Calculated properties

PBEsol on rescaled r2SCAN geometries gives a free-standing 0.41 nm thick (11-20) film of Os [P63/mmc] (3 atomic layers, 300 K, current along [1-100]) (remark: not checked against measurements; functionals differ widely on its moments) a G_ball/W (ΔE_F = -0.2 eV) of 4.00 G₀/nm, a G_ball/W (ΔE_F = -0.1 eV) of 4.66 G₀/nm, a G_ball/W (ΔE_F = +0.1 eV) of 5.82 G₀/nm and a G_ball/W (ΔE_F = +0.2 eV) of 5.62 G₀/nm.

PBEsol on rescaled r2SCAN geometries predicts that an isolated 0.63 nm thick (110) slab of cubic RhAl [#221] (3 atomic layers, with 8 N atoms/nm² adsorbed in an ordered layer on the top face, 300 K, current along [1-10]) (remark: not checked against measurements; functionals differ widely on its moments) has a ballistic-limit G/W of 4.93 G₀/nm, a ballistic Landauer conductance per cross-sectional area G/A of 0.606 ×10¹⁵ S/m², a Sharvin conductance per unit area relative to the bulk value of 1.43, a σ/σ_bulk (same constant τ) of 0.644 and a ballistic conductance relative to the clean film along the same crystal direction of 0.902.

RPBE on rescaled r2SCAN geometries predicts that an isolated 0.71 nm thick (100) slab of cubic CoSi2 [#225] (5 atomic layers, both faces Si-terminated, with 7.1 O atoms/nm² adsorbed in an ordered layer on the top face, 300 K, current along [001]) (remark: not checked against measurements) has a ballistic-limit G/W of 5.88 G₀/nm, a ballistic Landauer conductance per cross-sectional area G/A of 0.635 ×10¹⁵ S/m², a Sharvin conductance per unit area relative to the bulk value of 0.806, a σ/σ_bulk (same constant τ) of 0.485 and a ballistic conductance relative to the clean film along the same crystal direction of 0.854.

RPBE on rescaled r2SCAN geometries predicts that an isolated 3.07 nm thick (111) slab of cubic Al3Sc [#221] (13 atomic layers, 300 K, current along [1-21]) (remark: not checked against measurements) has a ballistic-limit G/W of 14.6 G₀/nm, a ballistic Landauer conductance per cross-sectional area G/A of 0.365 ×10¹⁵ S/m², a Sharvin conductance per unit area relative to the bulk value of 0.657 and a σ/σ_bulk (same constant τ) of 0.471.

RPBE on rescaled r2SCAN geometries predicts that an isolated 1.16 nm thick (100) slab of cubic Ir [#225] (6 atomic layers, with 6.7 H atoms/nm² adsorbed in an ordered layer on the top face, 300 K, current along [011]) (remark: not checked against measurements) has a ballistic-limit G/W of 20.4 G₀/nm, a ballistic Landauer conductance per cross-sectional area G/A of 1.36 ×10¹⁵ S/m², a Sharvin conductance per unit area relative to the bulk value of 0.682, a σ/σ_bulk (same constant τ) of 0.496 and a ballistic conductance relative to the clean film along the same crystal direction of 0.809.

r²SCAN gives a free-standing 0.67 nm thick (110) film of Mo [Im-3m] (3 atomic layers, with 7.1 H atoms/nm² adsorbed in an ordered layer on the top face, 300 K, current along [001]) (remark: not checked against measurements) a G_ball/W (ΔE_F = -0.2 eV) of 10.5 G₀/nm, a G_ball/W (ΔE_F = -0.1 eV) of 10.2 G₀/nm, a G_ball/W (ΔE_F = +0.1 eV) of 11.0 G₀/nm and a G_ball/W (ΔE_F = +0.2 eV) of 11.1 G₀/nm.

r²SCAN gives a free-standing 2.33 nm thick (110) film of IrAl [Pm-3m] (11 atomic layers, 300 K, current along [001]) (remark: not checked against measurements) a ballistic-limit G/W of 13.4 G₀/nm, a ballistic Landauer conductance per cross-sectional area G/A of 0.446 ×10¹⁵ S/m², a Sharvin conductance per unit area relative to the bulk value of 1.38 and a σ/σ_bulk (same constant τ) of 1.16.

PBEsol on rescaled r2SCAN geometries predicts that an isolated 1.75 nm thick (100) slab of cubic CoSi [#198] (32 atomic layers, both faces Co/Si-terminated and cut 1.32 Å above the next Co/Si layer, 300 K, current along the less conductive in-plane <100> axis) (remark: not checked against measurements; functionals differ widely on its moments) has a G_ball/W (ΔE_F = -0.2 eV) of 5.19 G₀/nm, a G_ball/W (ΔE_F = -0.1 eV) of 5.68 G₀/nm, a G_ball/W (ΔE_F = +0.1 eV) of 4.96 G₀/nm and a G_ball/W (ΔE_F = +0.2 eV) of 6.20 G₀/nm.

PBEsol on rescaled r2SCAN geometries gives an isolated 0.84 nm thick (001) slab of orthorhombic NiSi [#62] (12 atomic layers, both faces Si-terminated and cut 0.59 Å above the next Ni layer, with 5.9 N atoms/nm² adsorbed in an ordered layer on the top face, 300 K, current along [100]) (remark: not checked against measurements) a G_ball/W (ΔE_F = -0.2 eV) of 4.06 G₀/nm, a G_ball/W (ΔE_F = -0.1 eV) of 4.67 G₀/nm, a G_ball/W (ΔE_F = +0.1 eV) of 4.55 G₀/nm and a G_ball/W (ΔE_F = +0.2 eV) of 5.16 G₀/nm.

RPBE on rescaled r2SCAN geometries gives an isolated 1.24 nm thick (111) slab of cubic NiSi2 [#225] (12 atomic layers, both faces Si-terminated and cut 0.78 Å above the next Ni layer, with 8 F atoms/nm² adsorbed in an ordered layer on the top face, 300 K, current along [10-1]) (remark: not checked against measurements) a ballistic-limit G/W of 7.13 G₀/nm, a ballistic Landauer conductance per cross-sectional area G/A of 0.437 ×10¹⁵ S/m², a Sharvin conductance per unit area relative to the bulk value of 0.734, a σ/σ_bulk (same constant τ) of 0.622 and a ballistic conductance relative to the clean film along the same crystal direction of 0.810.

RPBE on rescaled r2SCAN geometries predicts that an isolated 0.99 nm thick (110) slab of tetragonal CuAl2 [#140] (9 atomic layers, both faces Al-terminated and cut 1.35 Å above the next Al layer, with 4.9 O atoms/nm² adsorbed in an ordered layer on the top face, 300 K, current along [001]) (remark: not checked against measurements) has a ballistic-limit G/W of 7.23 G₀/nm, a ballistic Landauer conductance per cross-sectional area G/A of 0.555 ×10¹⁵ S/m², a Sharvin conductance per unit area relative to the bulk value of 0.492, a σ/σ_bulk (same constant τ) of 0.290 and a ballistic conductance relative to the clean film along the same crystal direction of 0.616.

RPBE on rescaled PBEsol geometries gives a free-standing 1.2 nm thick (110) film of CoAl [Pm-3m] (6 atomic layers, with 8.9 H atoms/nm² adsorbed in an ordered layer on the top face, 300 K, current along [1-10]) (remark: not checked against measurements) a G_ball/W (ΔE_F = -0.2 eV) of 7.17 G₀/nm, a G_ball/W (ΔE_F = -0.1 eV) of 7.14 G₀/nm, a G_ball/W (ΔE_F = +0.1 eV) of 5.99 G₀/nm and a G_ball/W (ΔE_F = +0.2 eV) of 6.17 G₀/nm.

r²SCAN predicts that an isolated 1.26 nm thick (10-10) slab of hexagonal WC [#187] (10 atomic layers, unlike faces with the top one C-terminated, 300 K, current along [1-210]) (remark: not checked against measurements; magnetic here, unlike the bulk, perhaps spuriously; functionals differ widely on its moments; another spin state competes) has a ballistic-limit G/W of 11.1 G₀/nm, a ballistic Landauer conductance per cross-sectional area G/A of 0.679 ×10¹⁵ S/m², a Sharvin conductance per unit area relative to the bulk value of 2.57, a σ/σ_bulk (same constant τ) of 2.89 and a ratio of majority-spin to total ballistic conductance of 47 %.

r²SCAN gives a free-standing 1.9 nm thick (110) film of RuAl [Pm-3m] (9 atomic layers, with 7.9 F atoms/nm² adsorbed in an ordered layer on the top face, 300 K, current along [001]) (remark: not checked against measurements) a G_ball/W (ΔE_F = -0.2 eV) of 28.7 G₀/nm, a G_ball/W (ΔE_F = -0.1 eV) of 28.0 G₀/nm, a G_ball/W (ΔE_F = +0.1 eV) of 26.7 G₀/nm and a G_ball/W (ΔE_F = +0.2 eV) of 23.6 G₀/nm.

r²SCAN gives an isolated 0.53 nm thick (001) slab of orthorhombic TiSi2 [#63] (3 atomic layers, 300 K, current along [1-10]) (remark: not checked against measurements) a G_ball/W (ΔE_F = -0.2 eV) of 4.67 G₀/nm, a G_ball/W (ΔE_F = -0.1 eV) of 4.54 G₀/nm, a G_ball/W (ΔE_F = +0.1 eV) of 4.62 G₀/nm and a G_ball/W (ΔE_F = +0.2 eV) of 4.80 G₀/nm.

PBEsol on rescaled r2SCAN geometries predicts that an isolated 1.86 nm thick (111) slab of cubic Cu [#225] (9 atomic layers, 300 K, current along [1-21]) (remark: not checked against measurements) has a G_ball/W (ΔE_F = -0.2 eV) of 26.2 G₀/nm, a G_ball/W (ΔE_F = -0.1 eV) of 26.3 G₀/nm, a G_ball/W (ΔE_F = +0.1 eV) of 26.8 G₀/nm and a G_ball/W (ΔE_F = +0.2 eV) of 27.1 G₀/nm.

RPBE on rescaled r2SCAN geometries gives an isolated 0.72 nm thick (0001) slab of hexagonal TaN [#187] (5 atomic layers, both faces Ta-terminated, 300 K, current along [1-100]) (remark: not checked against measurements; functionals differ widely on its moments) a G_ball/W (ΔE_F = -0.2 eV) of 10.4 G₀/nm, a G_ball/W (ΔE_F = -0.1 eV) of 9.34 G₀/nm, a G_ball/W (ΔE_F = +0.1 eV) of 6.87 G₀/nm and a G_ball/W (ΔE_F = +0.2 eV) of 5.52 G₀/nm.

PBEsol on rescaled r2SCAN geometries predicts that an isolated 0.37 nm thick (10-10) slab of hexagonal NbSi2 [#180] (5 atomic layers, both faces Si-terminated and cut 0.66 Å above the next Si layer, 300 K, current along [1-210]) (remark: not checked against measurements) has a ballistic-limit G/W of 3.18 G₀/nm, a ballistic Landauer conductance per cross-sectional area G/A of 0.670 ×10¹⁵ S/m², a Sharvin conductance per unit area relative to the bulk value of 1.86 and a σ/σ_bulk (same constant τ) of 2.44.

RPBE on rescaled r2SCAN geometries predicts that an isolated 0.78 nm thick (001) slab of tetragonal MoSi2 [#139] (6 atomic layers, both faces Si-terminated and cut 1.29 Å above the next Mo layer, with 9.7 H atoms/nm² adsorbed in an ordered layer on the top face, 300 K, current along [110]) (remark: not checked against measurements) has a ballistic-limit G/W of 6.72 G₀/nm, a ballistic Landauer conductance per cross-sectional area G/A of 0.661 ×10¹⁵ S/m², a Sharvin conductance per unit area relative to the bulk value of 5.71 and a σ/σ_bulk (same constant τ) of 3.64.

RPBE on rescaled r2SCAN geometries gives an isolated 1.1 nm thick (111) slab of cubic Rh [#225] (5 atomic layers, with 8 Cl atoms/nm² adsorbed in an ordered layer on the top face, 300 K, current along [10-1]) (remark: not checked against measurements; the adsorbed atoms are so close that they probably repel and overlap) a G_ball/W (ΔE_F = -0.2 eV) of 22.9 G₀/nm, a G_ball/W (ΔE_F = -0.1 eV) of 22.0 G₀/nm, a G_ball/W (ΔE_F = +0.1 eV) of 20.7 G₀/nm and a G_ball/W (ΔE_F = +0.2 eV) of 20.5 G₀/nm.

RPBE on rescaled r2SCAN geometries predicts that an isolated 1.11 nm thick (0001) slab of hexagonal MoP [#187] (7 atomic layers, both faces P-terminated, 300 K, current along [11-20]) (remark: not checked against measurements; very sensitive to the Fermi level) has a ballistic-limit G/W of 4.23 G₀/nm, a ballistic Landauer conductance per cross-sectional area G/A of 0.292 ×10¹⁵ S/m², a Sharvin conductance per unit area relative to the bulk value of 0.484 and a σ/σ_bulk (same constant τ) of 0.279.

PBEsol on rescaled r2SCAN geometries predicts that a free-standing 0.44 nm thick (101) film of Al3Ti [I4/mmm] (D022 structure, 5 atomic layers, both faces Al-terminated and cut 0.87 Å above the next Al layer, 300 K, current along [010]) (remark: not checked against measurements; functionals differ widely on its moments) has a G_ball/W (ΔE_F = -0.2 eV) of 3.73 G₀/nm, a G_ball/W (ΔE_F = -0.1 eV) of 3.66 G₀/nm, a G_ball/W (ΔE_F = +0.1 eV) of 5.02 G₀/nm and a G_ball/W (ΔE_F = +0.2 eV) of 4.29 G₀/nm.

PBEsol + non-self-consistent spin-orbit coupling on rescaled r2SCAN geometries gives an isolated 0.45 nm thick (110) slab of cubic W [#229] (2 atomic layers, 300 K, current along [001]) (remark: not checked against measurements) a ballistic-limit G/W of 8.64 G₀/nm, a ballistic Landauer conductance per cross-sectional area G/A of 1.50 ×10¹⁵ S/m², a Sharvin conductance per unit area relative to the bulk value of 1.68 and a σ/σ_bulk (same constant τ) of 1.17.

r²SCAN gives an isolated 0.64 nm thick (0001) slab of hexagonal Ru [#194] (3 atomic layers, with 7.9 N atoms/nm² adsorbed in an ordered layer on the top face, 300 K, current along [11-20]) (remark: not checked against measurements) a ballistic-limit G/W of 11.2 G₀/nm, a ballistic Landauer conductance per cross-sectional area G/A of 1.36 ×10¹⁵ S/m², a Sharvin conductance per unit area relative to the bulk value of 0.930, a σ/σ_bulk (same constant τ) of 0.531 and a ballistic conductance relative to the clean film along the same crystal direction of 0.830.